Computed values

rutile TiO2 with 1 Sr for Ti and 2 F for O in 16 formula units, lowest arrangement found, stress-free, space group P1, the ideal rutile cell's axes a ≤ b; PBEsol (remark: not checked against measurements; the rutile cell can't hold a distortion that may lower it; undoped rutile TiO2 comes out much too soft; includes local shifts around the defects); mean polar off-centring of titanium along the a axis: 0.003 angstrom; average b-axis polar displacement of titanium atoms: 0.055 angstrom; average polar displacement of Ti along c: 0.017 angstrom
clean Si(001)-2×1, reaction SiH3Cl(g) → SiH2Cl* + H* (dissociative adsorption) at neighbouring atoms of two dimers in one row (bare Ge and bare Ge), 2.36 nm² cell; transition-state theory on r2SCAN+rVV10 (remark: this method missed its lab check on barriers; a state with two lone dangling bonds may have a lower, spin-polarized form); lg(k/s⁻¹), adsorbed state → TS, at 800 °C: 9.6; lg(k/s⁻¹), adsorbed state → TS, at 1000 °C: 9.9
SiC (F4̄3m), substitutional Pb on the Si site at the (111) intrinsic stacking fault, charge 0; r2SCAN (VASP); defect relaxation volume away from the fault, in the bulk-like region: 12.4 Å^3
the gas-phase dissociative ionization e⁻ + tBu-amd → (CH3)2CNC(CH3)NC(CH3)3 + CH3⁺ + 2 e⁻, parent molecule: the neutral radical of the N,N'-di-tert-butylacetamidinato ligand; r2SCAN-D4//ωB97X-D3(BJ) (remark: not checked against measurements); thermodynamic threshold energy at 0 K: 10.82 eV